Computed values

crystal  space group  method  average volume per atom [Å3/atom]
orthorhombic Zr2Ru3PtSi3  Amm2, orthorhombic  MACE-MPA-0 (machine-learned potential)  15.3
tetragonal Pb4CdTe5  I4/mmm, tetragonal  DFT (PBEsol)  32.2